Simulation summary

Q: What does HSE06 hybrid DFT give for the Mg–C complex (Mg_Si–C_O) in α-quartz silica (P3_221) (charge -1, spin 1/2, about C1 symmetry, nucleus: Mg with 3 O at 1.85 to 2.41 Å and 1 C at 2.06 Å, part of the defect, 2.06 Å from the atom with the most spin) (remark: the isotropic part lacks core polarization)?
A: The ²⁵Mg isotropic hyperfine coupling constant is 8.44 MHz and the anisotropic ²⁵Mg hyperfine coupling constant b (A∥ = a + 2b) is -0.33 MHz.

Q: What does PBEsol on HSE06 geometries give for a C atom occupying an O lattice site in magnesium oxide (Fm-3m) (charge +3, spin 1/2, about Cs symmetry, nucleus: Mg with 5 O at 1.88 to 2.32 Å and 1 C at 1.97 Å, 1.97 Å from the atom with the most spin) (remark: this charge is never the stable one; the isotropic part lacks core polarization)?
A: The ²⁵Mg isotropic hyperfine coupling constant is -28.1 MHz and the anisotropic ²⁵Mg hyperfine coupling constant b (A∥ = a + 2b) is -3.09 MHz.

Q: What does DD-PBE0 on HSE06 geometries give for the H–Mg complex (H_i–Mg_Al) in α-alumina (charge -1, spin 1/2, about C3 symmetry, nucleus: Mg with 1 H at 1.90 Å and 6 O at 1.99 to 2.07 Å, part of the defect, 1.9 Å from the atom with the most spin) (remark: this charge is never the stable one; the isotropic part lacks core polarization)?
A: The ²⁵Mg isotropic hyperfine coupling constant is 2.03 MHz and the anisotropic ²⁵Mg hyperfine coupling constant b (A∥ = a + 2b) is -1.03 MHz.

Q: What does r2SCAN on HSE06 geometries give for Mg on Zn's site next to a vacancy of Zn in wurtzite ZnO (P63mc) (charge 0, spin 1, about C1 symmetry, nucleus: Mg with 4 O at 1.89 to 1.98 Å, part of the defect, 3.33 Å from the atom with the most spin) (remark: the isotropic part lacks core polarization)?
A: The ²⁵Mg isotropic hyperfine coupling constant is 0.28 MHz and the anisotropic ²⁵Mg hyperfine coupling constant b (A∥ = a + 2b) is -0.03 MHz.